First-principles data

Formula  Symmetry  Theory  DOS within ~0.2 eV of EF [states/eV per atom]
Ti2MnIr2PdAl2  P-4m2  optB88-vdW  0.324